We ran DFT (r2SCAN) on a sheet of Tl2O and found that its calculated Eg^dir is 1.262 eV.

We ran DFT (r2SCAN) on monoclinic Ir1 Si1 [P2₁/c, no. 14] (-2.4% biaxial strain in the (001) plane) and found that its largest Ir–ligand distance in the first coordination shell is 2.603 Å and its strain along the (001) plane normal is 3.101 %.

When orthorhombic Br1 Cs4 F3 [Pmmm, no. 47] is calculated with SevenNet-l3i5 (machine-learned potential), the formation energy per atom is -2.4 eV atom⁻¹.

We ran DFT (r2SCAN) on monoclinic Al6 Cu1 [C2/m, no. 12] (at 10 GPa) and found that its volume is 14 Å3/atom.

When orthorhombic C2 Li1 N3 [Cmcm, no. 63] is calculated with r²SCAN+D3(BJ) (remark: doubtful), the hole effective mass (harmonic mean over directions) is 2.479 m_e.

When rhombohedral In2 La1 Mg1 Pd4 [R3̄m, no. 166] is calculated with hybrid DFT (HSE06), the calculated band gap is 0.0 eV.

When Ga6AlAsSb6 [R3m] (at 2 GPa) is calculated with DFT-PBEsol, the volume is 27 Å3/atom.

When Cu3Ag2Sn [Amm2] is calculated with DFT (r2SCAN), the cell length a is 3.970 Å, the b-axis lattice constant is 4.011 Å, the unit cell dimension c is 11.51 Å, the ρ_calc is 9.516 g cm⁻³, the average nearest-neighbor distance is 2.651 Å and the shortest Cu nearest-neighbour distance is 2.592 Å.

When Ga9In3N2 [P-3m1] is calculated with WC (remark: doubtful: it includes the strain energy of another functional's geometry), the formation energy per atom is 0.1 eV atom⁻¹.

We ran DFT (r2SCAN) on tetragonal Ca1 O6 Sr1 Zr2 [P4/mmm, no. 123] and found that its calculated band gap is 3.9 eV.

We ran DFT-PBEsol on cubic Rh1 Zn7 [Fm3̄m, no. 225] (on the lattice of RhPd7) and found that its average nearest-neighbor distance is 2.730 Å and its mean bond length between the Zn site and its 12 nearest neighbours is 2.730 Å.

When rhombohedral C3 P1 Zr4 [R3̄m, no. 166] is calculated with PET-OMat-S (machine-learned potential), the lowest optical-branch frequency at the BZ center (negative for an imaginary mode) is 109.0 cm^-1.

We ran BEEF-vdW on orthorhombic Co2 Hf3 Pt2 Si5 [Pmm2, no. 25] and found that its formation energy per atom is -0.6 eV atom⁻¹.

We ran DFT-PBEsol on tetragonal Cd4 Mn1 Se4 Te1 [I4̄, no. 82] and found that its net magnetic moment μ is 0.5 μB/atom.

We ran revTPSS on orthorhombic Al2 Ga1 Lu1 N4 [Cmmm, no. 65] and found that its hole effective mass (harmonic mean over directions) is 0.565 m_e.

When tetragonal Ga1 N5 Sc4 [I4̄m2, no. 119] (on the lattice of In4GaN5) is calculated with PET-OMAD-S+D3(BJ) (machine-learned potential), the arithmetic mean of the Voigt and Reuss shear moduli is 52.72 GPa, the Hill-averaged Young's modulus is 136.8 GPa, the elastic constant C11 is 201.1 GPa, the elastic constant C12 is 47.54 GPa, the elastic constant C13 is 86.49 GPa and the elastic constant C33 is 167.4 GPa.